DFT results

We ran r2SCAN on the (111) surface of SrHg3Ti4O12 (Im-3) and found that its surface energy σ is 1.2 J/m2.
When a (110) slab of In3AsS3 (Cm) is calculated with r²SCAN+rVV10, the surface energy σ is 0.6 J/m2.
When a (01-12) slab of ZrTaAsS (P3m1) is calculated with r²SCAN+rVV10, the surface energy σ is 2.1 J/m2.
When a (01-15) slab of Mg4O (R-3m) is calculated with r2SCAN, the surface energy σ is 0.6 J/m2.
We ran r²SCAN+rVV10 on a (032) slab of LaAcO2Te (Pmmn) and found that its surface energy σ is 0.8 J/m2.
When a (21-31) slab of Tl3SbS3 (R3m) is calculated with r²SCAN+rVV10, the surface energy σ is 0.4 J/m2.
We ran r2SCAN on a (10-14) slab of layered hexagonal MgMoN2 and found that its surface energy σ is 2.9 J/m2.
We ran r2SCAN on a (20-21) slab of NF3 (P63mc) and found that its surface energy σ is 0.0 J/m2.
We ran r2SCAN on a (001) slab of Hf2Te (C2/m) and found that its surface energy σ is 0.6 J/m2.
When a (01-1) slab of (NO)(PF6) (P-1) is calculated with r²SCAN+rVV10, the surface energy σ is 0.2 J/m2.
We ran r²SCAN+U on the (01-1) surface of Cs7Cu7O12(O2)2 (P-1) and found that its surface energy σ is 0.1 J/m2.
When a (20-3) slab of In2Ga3O7 (C2/m) is calculated with r2SCAN, the surface energy σ is 0.9 J/m2.
When a (10-13) slab of Ge2Te3 (P-31m) is calculated with r2SCAN, the surface energy σ is 0.1 J/m2.
We ran r²SCAN+rVV10 on a (101) slab of TlVCl6 (C2/c) and found that its surface energy σ is 0.2 J/m2.
We ran r2SCAN on a (100) slab of Ga2Sn2O7 (I4/m) and found that its surface energy σ is 1.2 J/m2.
When a (102) slab of Li2Ba4SrGa2P4H2S2 (Pm) is calculated with r2SCAN, the surface energy σ is 0.4 J/m2.
We ran r2SCAN on a (0001) slab of LiZrSe2 (P63/mmc) and found that its surface energy σ is 0.5 J/m2.
When a (01-12) slab of Fe3CoSi4 (P3) is calculated with PBEsol, the surface energy σ is 2.5 J/m2.
When a (912) slab of Zn3Be2S5 (Cm) is calculated with r2SCAN, the surface energy σ is 0.6 J/m2.
When a (10-13) slab of Si2S (P63/mmc) is calculated with r²SCAN+rVV10, the surface energy σ is 0.3 J/m2.
We ran r2SCAN on a (101) slab of alpha-TiO (C2/m) and found that its surface energy σ is 1.4 J/m2.
When a (001) slab of Zn2SnP2Te (I-4m2) is calculated with r2SCAN (remark: may be polar), the surface energy σ is 1.4 J/m2.
We ran r²SCAN+rVV10 on a (331) slab of InAs and found that its surface energy σ is 0.9 J/m2. Experimentally, InAs (F-43m) has a surface energy of 0.43 J/m² (single crystal, (110) face, indentation).
We ran r²SCAN+rVV10 on a (110) slab of Ga2SiPo (I-42d) and found that its surface energy σ is 0.8 J/m2.
When a (001) slab of TlYTe4 (I4/mcm) is calculated with r²SCAN+rVV10 (remark: may be polar), the surface energy σ is 0.4 J/m2.
We ran r²SCAN+rVV10 on the (100) surface of Pt3Zn2Ga (Pmmm) and found that its surface energy σ is 1.9 J/m2.
We ran r2SCAN on the (100) surface of Rb2PbUO6 (Fm-3m) and found that its surface energy σ is 0.7 J/m2.
We ran r2SCAN on a (311) slab of PtBe2Al (Fm-3m) and found that its surface energy σ is 1.3 J/m2.
When a (001) slab of AuSi2P3 (Imm2) is calculated with r2SCAN, the surface energy σ is 0.7 J/m2.
We ran r2SCAN on the (210) surface of ThCoSb (F-43m) (no spin) (remark: may be polar) and found that its surface energy σ is 1.3 J/m2.
We ran r2SCAN on a (101) slab of CsAlSn4Ge (I-4m2) and found that its surface energy σ is 0.4 J/m2.
We ran r2SCAN on a (111) slab of Sr2Ta2O7 (Fd-3m) (remark: may be polar) and found that its surface energy σ is 2.0 J/m2.